Simulation summary

| Formula | Symmetry | Theory | Result | measured |
|---|---|---|---|---|
| MnPtAl | No. 194 | r2SCAN | density 10.30 g/cm³; energy above competing phases -14 meV/atom; cohesive energy 5.00 eV/atom; states at Fermi level 0.31 per eV per atom | - |
| PbSnO4 | No. 18 | r2SCAN+rVV10 | density 8.51 g/cm³; cohesive energy 4.42 eV/atom | - |
| Rb2CoCl5 | P4/mmm | r2SCAN+U | density 2.84 g/cm³; energy above competing phases 51 meV/atom | - |
| Tb6ErTe8 | Fm-3m | r2SCAN | density 7.65 g/cm³; energy above competing phases 9 meV/atom; states at Fermi level 0.41 per eV per atom | - |
| K2Sn3O7 | Pnma | r2SCAN | density 5.37 g/cm³; energy above competing phases -61 meV/atom; cohesive energy 4.50 eV/atom | - |
| K2SnTe3 | No. 64 | r2SCAN+rVV10 | density 4.49 g/cm³; energy above competing phases -18 meV/atom; cohesive energy 2.98 eV/atom | - |
| BaMgSi | No. 129 | r2SCAN | density 3.71 g/cm³; energy above competing phases -98 meV/atom; cohesive energy 3.28 eV/atom; states at Fermi level 0.08 per eV per atom | density 3.76 g/cm³ (anti-PbFCl type, from cell volume, X-ray) |
| SnV3O9 | Cc | r2SCAN+U | density 4.03 g/cm³; energy above competing phases 69 meV/atom | - |
| Al6Ge5 | No. 167 | r2SCAN | density 3.95 g/cm³; energy above competing phases 47 meV/atom; cohesive energy 3.68 eV/atom | - |
| Ba5Bi2O2 | No. 46 | r2SCAN | density 5.81 g/cm³; energy above competing phases 29 meV/atom; cohesive energy 4.17 eV/atom | - |
| LuSbS3 | No. 11 | r2SCAN+D4 | density 5.31 g/cm³; energy above competing phases 48 meV/atom | - |
| La5Cu2Au3Al15 | No. 107 | r2SCAN | density 5.93 g/cm³; energy above competing phases 1 meV/atom; cohesive energy 4.30 eV/atom; states at Fermi level 0.25 per eV per atom | - |